r2SCAN+rVV10 gives yttrium- and silicon-doped Pca2_1 HfO2 with the two dopants on 6.25% and 3.12% of the cation sites respectively and 1.56% of the O sites vacant for charge compensation (0 GPa, one Hf29Y2SiO63 quasirandom supercell, lowest of the unconstrained ferroelectric switching paths found, 32 formula units) (remark: the saddle is unconfirmed) a volume per cation site (at the transition state) of 33.66 Å³ and a calculated band gap (at the transition state) of 4.85 eV. PBE0-D3(BJ)//ωB97X-D3(BJ) predicts that cleavage of the MoFCl4–Cl bond in gas-phase MoFCl5 (remark: not checked against measurements) has a bond dissociation energy at 0 K of 1.34 eV. HSE06-D3//r2SCAN+rVV10 predicts that AlCl3 on clean AlN(10-10) (coverage 1.08 per nm², reacted: split into AlCl2 (on Al and N) and Cl (on Al), 1 Al-Cl bond opened) (remark: not checked against measurements; counts from the monomer, though the vapour can be largely dimers; other products may be lower) has a reactive adsorption energy from the gas (negative if exothermic) of -4.72 eV. transition-state theory on rev-vdW-DF2//r2SCAN+rVV10 predicts that bis(ethylcyclopentadienyl)ruthenium adsorbed on a full inhibitor layer of 1-octanethiol (bound by OctSH → C8H17S* + ½ H2; 6.1 per nm²) on clean copper (111) surface (lateral cell area 1.48 nm², under 10 Pa of gas) (remark: not checked against measurements; with estimated vibrations) has a log10 of the equilibrium fractional coverage by the intact molecule, ignoring reactions (250 °C) of -11.0. a collision-limit estimate on ωB97M(2)//PBE0-D3(BJ) predicts that the gas-phase reaction WF5(OEt) → WF5 + OEt (remark: not checked against measurements) has a log10 of an upper bound on the high-pressure rate constant in s⁻¹ (200 °C) of -22.5, a log10 of an upper bound on the high-pressure rate constant in s⁻¹ (300 °C) of -15.0 and a log10 of an upper bound on the high-pressure rate constant in s⁻¹ (400 °C) of -9.8. HSE06+rVV10 on r2SCAN+rVV10 geometries predicts that one Li atom on a free-standing trigonal-prismatic (1H) WSe2 monolayer missing two adjacent Se atoms from its upper face (remark: not checked against measurements) has a barrier to pass through the sheet from where it lands (from above) of 4.04 eV and a barrier to pass through the sheet from where it lands (from below) of 3.61 eV. DD-PBE0 on HSE06 geometries predicts that a defect pair of a F atom occupying an O lattice site and a F interstitial defect in cubic indium oxide (charge +1, spin 1/2, about C1 symmetry, nucleus: F with 3 In at 2.12 to 2.28 Å and 1 F at 2.41 Å, part of the defect, 4.31 Å from the atom with the most spin) has an isotropic ¹⁹F hyperfine coupling a of -1.98 MHz, an axial ¹⁹F hyperfine coupling b (A∥ = a + 2b) of 1.27 MHz and a net spin on the atom (in its Voronoi cell) of 0.000 electrons. HSE06 (partly with r2SCAN force constants) + T-matrix and Boltzmann transport gives a Ni atom occupying an Al lattice site in α-alumina (direction-averaged, q = +1, n_def = 1e20 cm⁻³, carrier-phonon scattering not included) (remark: the same calculation in r2SCAN missed its lab check on dopants that give free carriers; the defect's scattering is probably a little low) a lattice thermal conductivity at 300 K (free paths limited by boundaries to 20 nm) of 11.9 W/(m K), a lattice thermal conductivity at 300 K (free paths limited by boundaries to 100 nm) of 19.6 W/(m K) and a lattice thermal conductivity at 300 K (free paths limited by boundaries to 1000 nm) of 28.8 W/(m K). DFT-PBEsol gives a Ta atom occupying a Mo lattice site in α-molybdenum disilicide (remark: not checked against measurements) a change in formation energy at a hydrostatic volume change of -1.5% of 62 meV, a change in formation energy at a hydrostatic volume change of +1.5% of -60 meV, a change in formation energy at -2% biaxial strain in the (001) plane of 74 meV, a change in formation energy at +2% biaxial strain in the (001) plane of -59 meV, a change in formation energy at -1% strain under uniaxial stress along [100] of 9 meV and a change in formation energy at +1% strain under uniaxial stress along [100] of -15 meV. r2SCAN+rVV10 predicts that the clean GaN(10-10) surface with an adsorbed Sb_3 cluster (most stable 3D or vertical isomer) has a shortest Sb-Sb distance within the cluster of 2.71 Å, a shortest distance to a surface N atom of 2.09 Å, a net Bader charge on the cluster of 0.40 e, a net Hirshfeld spin moment on the cluster of 0.8 μB and an adhesion energy against the free cluster frozen in this shape (positive if bound) of 3.91 eV. DFT-r2SCAN gives a vacancy of N in β-Si3N4 (space group P63/m) (charge +3, on the N site with 3 Si at 1.73 Å) a Bader charge of Si (mean over 3 atoms 2.4 Å from the defect's centre) of 2.96 e, a Bader charge of N (mean over 5 atoms 2.8 Å from the defect's centre) of -2.30 e, a Bader charge of N (mean over 6 atoms 2.9 Å from the defect's centre) of -2.30 e and a Bader charge of Si (mean over 2 atoms 3.4 Å from the defect's centre) of 3.09 e. r2SCAN+rVV10 predicts that the reaction [C4H7O]* + MoOCl4 → Cl* + [C4H7O]MoOCl3* at a full inhibitor layer of butanal (bound by butanal → C4H7O* + ½ H2; 4.0 per nm²) on clean tungsten (110) surface (cell footprint 1.48 nm²) has a reacting Mo-O distance at the transition state of 3.24 Å, a reacting Mo-Cl distance at the transition state of 2.40 Å and a reacting Cl-W distance at the transition state of 3.38 Å. scalar-relativistic r2SCAN predicts that a pair of neutral Y and Xe atoms in vacuum (energetically lowest electronic state obtained) has a highest occupied orbital energy (3.75 Å apart) of -3.09 eV. r2SCAN+rVV10//rev-vdW-DF2 predicts that the CH2NH2 adsorbate on the mixed molybdenum/nitrogen termination of beta-Mo2N(001) (remark: the same calculation in rev-vdW-DF2 missed its lab check; the program warned about an electronic state) has a formation energy (against CH4(g), NH3(g) and H2(g)) of -0.03 eV. DFT-r2SCAN predicts that an O atom (bonded to 2 In and 1 Ga; to 2 In, 1 Ga and 1 Zn without the defect; 3.28 Å from the defect) at interstitial H (charge -1; as a hydroxyl; nearest metals Zn at 2.6 Å, Zn at 2.7 Å, Zn at 2.8 Å, In at 2.9 Å and In at 3.3 Å) in amorphous InGaZnO4 generated with a cooling rate of 270 K/ps (remark: not checked against measurements; a learned potential made the glass; metals trap two of the electrons, and in HSE06 such forms are almost never as stable as charge +1; includes a lasting rearrangement of the glass; without the cell's charged background, about 0.2 eV higher per unit of positive charge; with the core hole its sign may differ) has an initial-state O 1s binding-energy shift (relative to its element's mean in the defect-free film) of -0.44 eV and an initial-state O 1s binding-energy shift (relative to the same atom without the defect) of -0.37 eV. PBE0-D3(BJ) on r2SCAN+rVV10 geometries predicts that one N2 molecule in hydrogenated amorphous silicon-carbon alloy (a-SiC:H) with 42 at.% H (model composition Si40C44H60) (at the minimum-energy site of one simulation cell, centre 2.08 Å from the closest atom of the guest-free glass, closest contact N···H = 2.01 Å) (remark: not checked against measurements; the glass is a bond-switching model) has a solution energy (from the free gas, negative if bound) of 0.31 eV. ωB97M-V//ωB97X-D3(BJ) gives gaseous Co (name: cobalt atom) (remark: not checked against measurements) an adiabatic electron affinity of 1.00 eV. r2SCAN+rVV10 predicts that a shorted capacitor of wurtzite Al0.67Sc0.33N (0001) between Pt(111) electrodes (8 cation planes thick, ordered alloy with zigzag chains of the rarer cation, fcc Pt strained to fit the film, abrupt single-domain model, with 1/3 N removed and 1/3 O added for each outermost cation at its top interface, polarized away from the top interface, at the interface that the polarization points away from) (remark: not checked against measurements) has an areal density of contacts from the film's Al to the electrode's Pt of 7.2 per nm², a shortest length of contacts from the film's Al to the electrode's Pt of 3.00 Å and a mean length of contacts from the film's Al to the electrode's Pt of 3.01 Å. DFT-r2SCAN predicts that an O atom (bonded to 4 Zn at 1.95 to 2.08 Å) in amorphous indium gallium zinc oxide with an atomic ratio of In:Ga:Zn = 5:1:6 (melt-quench model no. 4, without defects) (remark: such values missed their lab check; a learned potential made the glass) has a quadrupole coupling C_Q of ¹⁷O of -2.85 MHz and a field-gradient asymmetry η of 0.87. DFT-r2SCAN gives a Cl atom occupying a S lattice site in 2H-tungsten disulfide (2H stacking, cell parameters taken from experiment, defect charge +1) a Bader charge of W (mean over 3 atoms 2.5 Å from the defect's centre) of 1.35 e, a Bader charge of S (mean over 7 atoms 3.2 Å from the defect's centre) of -0.67 e, a Bader charge of S (mean over 3 atoms 3.5 Å from the defect's centre) of -0.69 e, a Bader charge of W (mean over 2 atoms 4.0 Å from the defect's centre) of 1.36 e and a Bader charge of S (mean over 4 atoms 4.5 Å from the defect's centre) of -0.65 e. r2SCAN on r2SCAN+rVV10 geometries gives the reaction Si-O + HF → Si-F + H-O of one molecule with one Si-O bond in Si4O5N2 in non-crystalline form (single site chosen for a low-energy transition state: bond length 1.64 Å, Si under attack with 3 O and 1 N neighbors, departing O with 2 Si neighbors and a bond angle of 94°) (remark: barely checked against measurements; a learned potential made the glass; probably about 0.2 eV too low, to judge by coupled cluster on molecules) a transition-state energy (relative to the free gas and the empty glass) of 0.25 eV and an activation barrier (from the molecule's lowest state beside the bond) of 0.65 eV. PBE0-D3(BJ) on r2SCAN+rVV10 geometries predicts that the reaction Si-N + NH3 → Si-NH2 + H-N of one molecule with one Si-N bond in Si28B24N54C8H10 model of amorphous SiBCN with 8 at.% hydrogen (at one Si–N bond (1.71 Å) chosen for its low-lying transition state, where the attacked Si has 2 N and 1 C neighbors and the leaving N has 3 Si, at 112° and 114° to the bond) (remark: barely checked against measurements; the glass is a bond-switching model; this glass's gap and easiest reactions may be those of defects; probably about 0.2 eV too low, to judge by coupled cluster on molecules; the attacked bond doesn't fully break) has a transition-state energy (relative to the free gas and the empty glass) of -0.40 eV and an activation barrier (from the molecule's lowest state beside the bond) of 1.54 eV. TASK predicts that a Ga vacancy near the interface of Al2O3 on GaN(0001) (GaN (000-1) N-face against Al2O3, interface 2, 1.6 Å into GaN, site bonded to 4 N) (remark: one site in one model; not converged with the cell's size; the same calculation in HSE06 missed its lab check) has an effective correlation energy U (charge -2) of 0.65 eV. transition-state theory on r2SCAN-D4//PBE0-D3(BJ) gives the gas-phase reaction Lu(OMe)3 → LuH(OMe)2 + HCHO (remark: not checked against measurements; the saddle lies below the separated products) a log10 of the high-pressure rate constant in s⁻¹ (200 °C) of -11.2, a log10 of the high-pressure rate constant in s⁻¹ (300 °C) of -6.1 and a log10 of the high-pressure rate constant in s⁻¹ (400 °C) of -2.5. rev-vdW-DF2 predicts that the reaction MoHCp2* → MoH(Cp)* + (Cp)* on Mo(111) (remark: this method puts whole depositions too far uphill) has a reaction energy (each species adsorbed separately) of -0.66 eV. DFT-r2SCAN predicts that a defect pair of a vacancy on the O sublattice and a H interstitial defect in monoclinic hafnium oxide (space group P21/c) (charge -2, at a 4-fold site of O, C1 symmetry, local vibrational mode: the 2nd highest of 3) has an isotope shift of the harmonic wavenumber (D in place of the defect's H) of -332.9 cm-1, a harmonic H/D wavenumber ratio (D in place of the defect's H) of 1.377 and an isotope shift of the harmonic wavenumber (¹⁸O in place of ¹⁶O at an O 2.23 Å from the defect's H) of -1.5 cm-1. transition-state theory on HSE06-D3(BJ)//r2SCAN+rVV10 predicts that the reaction BH* → B* + H* (decomposition of an adsorbed fragment; the group's H moves to a surface Si atom that is bonded to its site) bridging neighbouring atoms of two dimers in one row (Si and Si) on Si(001)-(2×1) with no spectator adsorbates around the reaction site (cell cross-section 2.36 nm² parallel to the surface) (remark: r2SCAN+rVV10 missed its lab check on barriers; a higher saddle may lie on the way; a spin crossing wasn't calculated; a state with two lone dangling bonds may have a lower, spin-polarized form; its electronic state is in doubt; the surface rearranged as it relaxed) has a log10 of the rate constant of crossing the barrier in s⁻¹ (400 °C) of -2.2, a log10 of the rate constant of crossing the barrier in s⁻¹ (600 °C) of 1.5, a log10 of the rate constant of crossing the barrier in s⁻¹ (800 °C) of 3.8 and a log10 of the rate constant of crossing the barrier in s⁻¹ (1000 °C) of 5.4. DFT-r2SCAN predicts that an O atom (neighbours Ga at 1.83 Å (which has 3 O), Zn at 1.95 Å (4 O), Zn at 1.97 Å (4 O); 2.77 Å from the defect) at an O vacancy (charge +1; the missing O was bonded to 1 In, 1 Ga and 2 Zn; nearest metals Ga at 1.9 Å, Zn at 1.9 Å, In at 2.1 Å, Zn at 2.4 Å and In at 3.3 Å) in amorphous In-Ga-Zn oxide (In:Ga:Zn = 1:1:2) (remark: not checked against measurements; a learned potential made the glass; it may ionize in a larger cell; this form is never the stable one in HSE06) has an isotropic ¹⁷O hyperfine coupling of -48.7 MHz, a principal ¹⁷O hyperfine value (smallest in size) of -37.0 MHz, a principal ¹⁷O hyperfine value (middle in size) of -37.2 MHz and a principal ¹⁷O hyperfine value (largest in size) of -71.8 MHz. r2SCAN+rVV10 predicts that BH3 adsorbed on single-layer MoS2 without a substrate (non-dissociative adsorption, θ = 0.72 nm⁻²) (remark: not checked against measurements; counts from the monomer, though the vapour can be largely dimers) has an adsorption energy (negative if bound) of -0.80 eV. rev-vdW-DF2 predicts that SiH2N(CH3)2(ads) → SiHN(CH3)2(ads) + H(ads) on Si-terminated IrSi(011) (axes b < a < c) (remark: this method missed its lab check) has an activation barrier from the adsorbed reactant of 0.48 eV. ωB97X-D3(BJ) gives gaseous PtMe (name: methylplatinum) a Pt-C distance of 1.986 Å. r2SCAN+rVV10 predicts that a freestanding (001)-oriented brookite (Pbca) TiO2 film 6 cation layers thick (Miller indices referred to a 9.2 × 5.4 × 5.1 Å cell, under +2% biaxial strain, clean surfaces) (remark: this method missed its lab check) has a change from the bulk in the spacing between cation layers 1 and 2 (counted from the surface, mean of both faces) of 10.9 %, a change from the bulk in the spacing between cation layers 2 and 3 (counted from the surface, mean of both faces) of -0.4 % and a change from the bulk in the spacing between cation layers 3 and 4 (counted from the surface, mean of both faces) of -0.6 %.